r2SCAN gives TaMoPt8 [Cmmm] a crystal density of 19.75 g/cc, an average nearest-neighbor distance of 2.761 Å, an a of 3.916 Å, a lattice constant b of 20.14 Å, a c-axis length of 3.916 Å and an average distance from the Mo site to its 12 nearest neighbors of 2.761 Å. r2SCAN gives NiWSe4 [P2/c] a crystal density of 8.036 g/cc, an average nearest-neighbor distance of 2.422 Å, an a of 5.432 Å, a lattice constant b of 6.978 Å, a c-axis length of 6.091 Å and a cell angle beta (conventional cell) of 91.53 deg. r2SCAN gives tetragonal Tl2NiH4 [I4/mmm, No. 139] a crystal density of 7.816 g/cc, an average nearest-neighbor distance of 1.856 Å, an a of 4.940 Å, a c-axis length of 8.211 Å and an average distance from the Tl site to its 8 nearest neighbors of 2.705 Å. r2SCAN predicts that Hf3NiO [Cmcm] has a crystal density of 13.14 g/cc, an average nearest-neighbor distance of 2.341 Å, an a of 3.297 Å, a lattice constant b of 10.81 Å, a c-axis length of 8.650 Å and an average distance from the O site to its 6 nearest neighbors of 2.275 Å. r2SCAN gives tetragonal Au4Li4Ge [I4/mmm, No. 139] a crystal density of 10.06 g/cc, an average nearest-neighbor distance of 2.701 Å, an a of 8.700 Å, a c-axis length of 3.875 Å and an average distance from the Li site to its 12 nearest neighbors of 2.904 Å. HSE06 predicts that Zn2CdS3 [Cmc21] has a crystal density of 4.339 g/cc, an average nearest-neighbor distance of 2.383 Å, an a of 11.83 Å, a lattice constant b of 6.833 Å, a c-axis length of 6.426 Å and an average distance from the S site to its 4 nearest neighbors of 2.417 Å. r2SCAN predicts that orthorhombic MoCu3 [Pmmm, No. 47] has a crystal density of 9.397 g/cc, an average nearest-neighbor distance of 2.500 Å, an a of 2.500 Å, a lattice constant b of 3.701 Å, a c-axis length of 5.473 Å and a smallest separation between any molybdenum atom and another atom of 2.500 Å. r2SCAN predicts that orthorhombic NiTa2O6 [Cmmm, No. 65] (remark: not the ground state) has a crystal density of 8.394 g/cc, an average nearest-neighbor distance of 1.952 Å, an a of 6.594 Å, a lattice constant b of 6.675 Å and a c-axis length of 9.287 Å. PBEsol predicts that cubic Sc2GaZn [Fm-3m, No. 225] has a crystal density of 5.190 g/cc, an average nearest-neighbor distance of 2.859 Å, an a of 6.604 Å and an average distance from the Ga site to its 8 nearest neighbors of 2.859 Å. r2SCAN predicts that monoclinic Cu3Rh2PtNi2 [Cm, No. 8] has a crystal density of 11.79 g/cc, an average nearest-neighbor distance of 2.536 Å, an a of 17.02 Å, a lattice constant b of 2.641 Å, a c-axis length of 4.450 Å and a cell angle beta (conventional cell) of 93.36 deg. r2SCAN gives rhombohedral PtCo2Ge4 [R-3m, No. 166] a crystal density of 9.616 g/cc, an average nearest-neighbor distance of 2.422 Å, an a of 3.740 Å, a c-axis length of 25.80 Å and an average distance from the Co site to its 8 nearest neighbors of 2.441 Å. PBEsol gives MnLi4Au [Cmmm] (remark: not the ground state) a crystal density of 5.117 g/cc, an average nearest-neighbor distance of 2.544 Å, an a of 4.518 Å, a lattice constant b of 7.681 Å, a c-axis length of 5.231 Å and an average distance from the Li site to its 12 nearest neighbors of 2.828 Å. PBEsol gives HfV2N [P4/nmm] a crystal density of 9.773 g/cc, an average nearest-neighbor distance of 2.190 Å, an a of 3.150 Å, a c-axis length of 10.08 Å and a mean first-shell distance at the V site of 2.543 Å. r2SCAN predicts that monoclinic Hf5TiC4N2 [C2/m, No. 12] has a crystal density of 11.90 g/cc, an average nearest-neighbor distance of 2.251 Å, an a of 16.72 Å, a lattice constant b of 3.225 Å, a c-axis length of 5.581 Å and a cell angle beta (conventional cell) of 109.5 deg. HSE06 gives tetragonal LuHf2NbO8 [I-4m2, No. 119] a crystal density of 7.847 g/cc, an average nearest-neighbor distance of 1.960 Å, an a of 6.837 Å, a c-axis length of 6.817 Å and an average distance from the Lu site to its 4 nearest neighbors of 2.061 Å. r2SCAN gives rhombohedral Ca3In4O9 [R32, No. 155] a crystal density of 5.401 g/cc, an average nearest-neighbor distance of 2.177 Å, an a of 5.654 Å, a c-axis length of 24.10 Å and a mean first-shell distance at the Ca site of 2.391 Å. r2SCAN predicts that cubic FeCoAl4O8 [F-43m, No. 216] (remark: not the ground state) has a crystal density of 4.360 g/cc, an average nearest-neighbor distance of 1.922 Å, an a of 8.114 Å and an average distance from the Fe site to its 4 nearest neighbors of 1.969 Å. r2SCAN predicts that trigonal Ti3Ta3C4 [P3m1, No. 156] has a crystal density of 9.509 g/cc, an average nearest-neighbor distance of 2.127 Å, an a of 3.112 Å, a c-axis length of 15.29 Å and a mean first-shell distance at the Ta site of 2.221 Å. r2SCAN predicts that triclinic BaCaZnSe3 [P1, No. 1] (P1 order with 67% unlike pairs) has a crystal density of 4.609 g/cc, an average nearest-neighbor distance of 2.673 Å, an a of 7.191 Å, a lattice constant b of 8.446 Å and a c-axis length of 12.61 Å. r2SCAN predicts that monoclinic Mg2ZrCrN4 [P2/m, No. 10] has a crystal density of 4.965 g/cc, an average nearest-neighbor distance of 2.136 Å, an a of 5.274 Å, a lattice constant b of 3.107 Å, a c-axis length of 5.360 Å and a cell angle beta (conventional cell) of 109.3 deg. r2SCAN predicts that tetragonal AgCu2BiF8 [I-4, No. 82] (-3.6% uniaxial strain along [110]) has a crystal density of 6.186 g/cc. HSE06+D3 predicts that monoclinic C16H12Se2 [P21, No. 4] has a crystal density of 1.808 g/cc, an average nearest-neighbor distance of 1.209 Å, an a of 9.110 Å, a lattice constant b of 6.183 Å, a c-axis length of 11.83 Å and a cell angle beta (conventional cell) of 93.69 deg. r2SCAN gives orthorhombic ZrNiRh2 [Pmmm, No. 47] a crystal density of 10.19 g/cc, an average nearest-neighbor distance of 2.715 Å, an a of 3.761 Å, a lattice constant b of 3.917 Å, a c-axis length of 3.933 Å and an average distance from the Ni site to its 12 nearest neighbors of 2.737 Å. PBEsol predicts that orthorhombic TiWCo5CuAl4 [Pmmm, No. 47] has a crystal density of 7.999 g/cc, an average nearest-neighbor distance of 2.474 Å, an a of 2.832 Å, a lattice constant b of 4.162 Å, a c-axis length of 12.29 Å and an average distance from the Cu site to its 14 nearest neighbors of 2.694 Å.